Formula	Symmetry	Case	Method	Remark	Result
amorphous indium gallium zinc oxide with an atomic ratio of In:Ga:Zn = 5:1:6	-	H on metal at an O vacancy holding two H (charge 0)	r2SCAN meta-GGA	such values missed their lab check, which had only other elements; a learned potential made the glass; some sites include a lasting rearrangement of the glass	size of the quadrupole coupling C_Q of ²H (mean over 12 sites) 0.058 MHz; size of the quadrupole coupling C_Q of ²H (lowest of 12 sites) 0.037 MHz; size of the quadrupole coupling C_Q of ²H (highest of 12 sites) 0.084 MHz; scatter (1σ) of the size of the quadrupole coupling C_Q of ²H (over 12 sites) 0.017 MHz
amorphous gallium zinc oxide with an atomic Ga:Zn ratio of 1:5	-	O atom (of a hydroxyl; neighbours Zn at 1.94 Å (which has 4 O), Zn at 2.08 Å (4 O), Zn at 2.12 Å (4 O); H at 0.967 Å; 0.97 Å from the defect) at interstitial H (charge +1; as a hydroxyl; nearest metals Zn at 2.4 Å, Zn at 2.6 Å, Zn at 2.6 Å, Zn at 2.6 Å and Zn at 2.7 Å), 1 eV smearing, energy calibration from the experimental ZnO peak position	r²SCAN with half a core hole	not checked against measurements; a learned potential made the glass	peak cross-section of the O K-edge absorption (1st of 2 peaks) 1.52 Mb; peak cross-section of the O K-edge absorption (2nd of 2 peaks) 0.58 Mb
gas-phase reaction TaF5(NMe3) → TaF5 + NMe3	-	-	ωB97M-V//PBE0-D3(BJ)	not checked against measurements	Gibbs energy of reaction at 700 K and 1 bar 27 kJ/mol
hydroxylated monoclinic HfO2(-111) with terminal and bridging OH densities of 2.3 and 2.3 nm⁻² respectively	-	band of the rock of CH3 bonded to Si (the higher in wavenumber of 2 such; 3 modes per cell) at the reacting site after the step O-H* + SiMe3(NMe2) → O-SiMe3* + HNMe2, 1.3 nm² surface cell	rev-vdW-DF2	not checked against measurements; the product may have lower forms	infrared intensity (per cell, field normal to the surface) 5.1 km/mol
Si-N bond breaking by H2O in the water-solvated Si(CH3)2(NH2)-NHSiH3 cluster model of SiCN	-	+3 explicit H2O, pure H2O, associative	PBE0-D3(BJ)/SMD//B3LYP-D4	this method missed its lab check; the change with temperature is unreliable; rough, as its top isn't a saddle; ωB97M-V's Si-N barriers are far below those from measured etch rates	log10 of the Eyring rate per bond in s⁻¹ (80 °C, in pure water) -0.4; log10 of the Eyring rate per bond in s⁻¹ (160 °C, in pure water) 0.4
amorphous indium gallium zinc oxide with an atomic ratio of In:Ga:Zn = 1:1:2	-	O atom (bonded to 2 In and 2 Zn; 3.27 Å from the defect) at an O vacancy holding two H (charge 0; as two H on metals; the missing O was bonded to 1 In, 1 Ga and 2 Zn; nearest metals In at 2.1 Å, Zn at 2.1 Å, Zn at 2.1 Å, Ga at 2.5 Å and Zn at 3.4 Å)	r2SCAN meta-GGA	such values missed their lab check; a learned potential made the glass	quadrupole coupling C_Q of ¹⁷O -0.89 MHz; field-gradient asymmetry η 0.54
TiN	Fm-3m	ordered alloy with Cu substituting for 1 of 8 Ti atoms, charge-neutral Ti7CuN8 cell with R3m symmetry	r2SCAN meta-GGA	-	mean lattice constant a (of the host's cell) 4.241 Å; mean cell angle α (of the host's cell) 90.05 degrees; mean cell angle β (of the host's cell) 90.05 degrees; mean cell angle γ (of the host's cell) 89.95 degrees
hexagonal SiC	P63mc	O interstitial at the C-core 90° basal Shockley partial dislocation, 4H polytype, Burgers vector 1/3⟨1-100⟩, line along ⟨11-20⟩, glide plane (0001), core structure: glide set, with the double-period reconstruction, one defect per 12.3 Å of line	HSE06 on r²SCAN geometries	not checked against measurements	most stable charge state (at the core, Fermi level at mid-gap) 1 e; most stable charge state (in the bulk, Fermi level at mid-gap) 0.00 e; transition level above the bulk valence band (+2/+1, at the core) 0.84 eV; transition level above the bulk valence band (+1/-2, at the core) 2.72 eV; transition level above the bulk valence band (0/-2, in the bulk) 2.50 eV
amorphous SiO2 slab terminated with OH at an areal density of 4.1 nm⁻²	-	etch step (*O)SiF3 + Cl2(g) → *OCl + SiClF3(g) (Cl2 breaking the last Si-O back bond; once the site has reacted with 1 HF), initial d(Si-F) = 1.56, 1.57, 1.58 Å and d(Si-O) = 1.59 Å at the reacting Si, 1.59 Å bond broken, cell area 1.45 nm²	r²SCAN+rVV10	one patch of a glass that a learned potential made; one site of one small amorphous model; the surface is metastable, as it has a lower form; charges from the smooth valence density	Bader charge of the reacting O atom at the transition state -1.43 e; Bader charge of the reacting Si atom at the transition state 3.24 e
elementary step CH3CH2I(ad) → C2H5(ad) + I(ad) on acac-modified Mo(110) (ligand density 2.3 nm⁻²)	-	1.75 nm² cell, acac: acetylacetonate	r²SCAN+rVV10//rev-vdW-DF2	the same calculation in rev-vdW-DF2 missed its lab check on clean surfaces' barriers; the layer has a lower arrangement that the search missed; the clean surface's cell may differ in width	energy of the transition state less that on the clean surface, both relative to the gas 0.88 eV
adsorbed TaCl5 on bare Al(111)	-	intact molecule, surface coverage 0.91 nm^-2	r²SCAN+rVV10	-	deformation energy of the surface 0.33 eV; deformation energy of the adsorbate 2.75 eV; interaction energy of the deformed adsorbate and surface -4.38 eV; nonlocal dispersion term of the adsorption energy -0.55 eV; zero-point energy change on adsorption 0.00 eV; highest harmonic wavenumber of the adsorbate 336 cm-1
clean (0001) surface of ruthenium	-	band of the in-plane vibration of H bonded to three Ru (the higher in wavenumber of 2 such; one mode per cell) at the reacting site after the step SiHMe3 → SiMe3* + H*, 1.0 nm² surface cell	r²SCAN+rVV10	such values missed their lab check in r2SCAN+rVV10; the product may have lower forms	harmonic wavenumber 856 cm-1; harmonic wavenumber with D in place of H 605 cm-1
Si	-	C substitutional neighboring a Co interstitial defect (C_{Si}–Co_{i}), M_tot = 2 μ_B at q = +1, M_tot = 1 μ_B at q = 0	HSE06 hybrid DFT	the pair isn't bound at some charges; such barriers missed their lab check, and real ones can be far lower	classical capture barrier from the configuration-coordinate curves (electron capture at charge +1) 0.04 eV; Marcus capture barrier (electron capture at charge +1) 0.05 eV; Marcus capture barrier (hole capture at charge 0) 0.03 eV
rearranged form of amorphous InGaZnO4 with OH	-	recoil ejection of H from the surface, kick along the outward normal to the H atom, which has 1 H-O bond to the surface and is outermost, 1.16 nm² cell at 0 K	r²SCAN molecular dynamics	not checked against measurements; a weaker kick sends it skimming sideways, and might free it in the end; a learned potential made the glass; from the kinematics of one elastic head-on hit from behind, so not a sputtering threshold	minimum He ion energy to give the threshold recoil 9.17 eV; minimum Ne ion energy to give the threshold recoil 32.5 eV; minimum Ar ion energy to give the threshold recoil 61.4 eV; minimum Kr ion energy to give the threshold recoil 125 eV; minimum Xe ion energy to give the threshold recoil 195 eV; minimum electron energy to give the threshold recoil 2.70 keV
adlayer of CuCp on Al/Cu-terminated θ-CuAl2(101)	-	supercell area of 1.88 nm²	r²SCAN+rVV10//rev-vdW-DF2	not checked against measurements	mean formation energy per adsorbate (0.5 per nm², against Cu(s), CH4(g) and H2(g)) 5.59 eV; mean formation energy per adsorbate (1.1 per nm², against Cu(s), CH4(g) and H2(g)) 5.59 eV; mean formation energy per adsorbate (2.7 per nm², against Cu(s), CH4(g) and H2(g)) 5.86 eV; mean formation energy per adsorbate (3.2 per nm², against Cu(s), CH4(g) and H2(g)) 6.00 eV; mean formation energy per adsorbate (4.3 per nm², against Cu(s), CH4(g) and H2(g)) 6.12 eV; mean formation energy per adsorbate (5.3 per nm², against Cu(s), CH4(g) and H2(g)) 6.82 eV
step MoO* → Mo* + O* on the Si-terminated Mo3Si(110) surface with a Si precoverage of 14.8 nm⁻²	-	supercell area of 1.35 nm²	harmonic transition-state theory on r²SCAN+rVV10//rev-vdW-DF2	the same calculation in rev-vdW-DF2 missed its lab check on clean surfaces' barriers; the surface itself rearranges; the layer has a lower arrangement that the search missed; the barrier may be too high, as the path starts above the reactants' lowest state; the saddle has no imaginary mode on a rigid slab; a lower path, on which other bonds change too, may exist	log10 of the backward rate constant in s⁻¹ (300 °C, per site at unit coverages) 0.1
a regular Ge-Ge bond with added F near the interface of GeO2 on Ge(001)	-	1.1 Å into the Ge from interface 1	r2SCAN meta-GGA	one site in one model; one charge is only metastable; the same calculation in HSE06 missed its lab check	transition level above valence band of Ge (0/-1) -0.11 eV
silicon at the Σ19 (116)[1-10] symmetric tilt boundary of body-centered cubic W	-	areal solute density 1/0.62 nm⁻²	r2SCAN meta-GGA	only its sign was checked against measurements	Rice-Wang change in the work of separation per solute atom (negative if embrittling) (solute at its most stable site on either fracture surface) -0.58 eV; change in the work of separation per area (solute at its most stable site on either fracture surface) -0.15 J/m²
amorphous indium gallium zinc oxide with an atomic ratio of In:Ga:Zn = 3:2:1	-	O atom (neighbours Ga at 1.90 Å (which has 5 O), Zn at 1.97 Å (4 O), In at 2.19 Å (6 O), In at 2.23 Å (6 O)), quenched sample no. 8, free of defects, convolved with a 1 eV broadening function, energies calibrated on the observed peak of ZnO	r²SCAN with a full core hole	not checked against measurements; a learned potential made the glass	peak cross-section of the O K-edge absorption (1st of 3 peaks) 1.43 Mb; peak cross-section of the O K-edge absorption (2nd of 3 peaks) 0.84 Mb; peak cross-section of the O K-edge absorption (3rd of 3 peaks) 0.66 Mb
HfZrO4	Pc	La on Zr's site next to Sr on Hf's site, polar orthorhombic phase, Hf and Zr in alternate (001) planes, charge 0, spin 1/2, about C1 symmetry, nucleus: Zr with 8 O at 2.03 to 2.59 Å, 2.2 Å from the atom with the most spin	HSE06 hybrid DFT	the defect's images may have set the spin's place; the isotropic part lacks core polarization	axial ⁹¹Zr hyperfine coupling b (A∥ = a + 2b) 0.75 MHz
H2 adsorbed on Si-terminated PtSi(011) (b < a < c) precovered with 15.8 Si nm⁻²	-	supercell area of 1.58 nm²	RPBE//rev-vdW-DF2	the same calculation in rev-vdW-DF2 missed its lab check on clean surfaces; the search may have missed a lower arrangement of the layer	adsorption energy (negative if bound) 0.03 eV
initially bare Cu(111), then modified (added H: 18.2 per nm²)	-	recoil ejection of Cu from the surface, kick along the outward normal to the Cu atom, which has 9 Cu-Cu and 3 Cu-H bonds to the surface and lies 0.85 Å below the highest atom, 0.66 nm² cell at 0 K, one trajectory after a recoil of 5.688 eV	r²SCAN molecular dynamics	-	kinetic energy of the Cu along the normal (at 126.15 fs) 0.58 eV; kinetic energy of the Cu along the normal (at 167.95 fs) 0.36 eV
dissociation of adsorbed Co(CO)3(NO) into adsorbed Co(CO)3 and NO on Si-terminated CoSi2(111) with 5.4 preadsorbed N atoms per nm²	-	supercell area of 1.12 nm²	harmonic transition-state theory on optB88-vdW//rev-vdW-DF2	the same calculation in rev-vdW-DF2 missed its lab check on clean surfaces' barriers; the layer has a lower arrangement that the search missed; the barrier may be too high, as the path starts above the reactants' lowest state; the saddle has no imaginary mode on a rigid slab; the surface itself rearranges; the layer rearranges into a higher form than its reference, and a lower one may exist; may include a further rebuilding of the surface; the layer is metastable	log10 of the reaction probability per collision from the gas (300 °C, if the layer doesn't block it) 0.0
gas-phase dissociative ionization e⁻ + Si(GeH3)(NMe2)3 → Si(NMe2)3⁺ + GeH3 + 2 e⁻	-	-	r²SCAN-D4//ωB97X-D3(BJ)	not checked against measurements	thermochemical threshold energy at 0 K 7.98 eV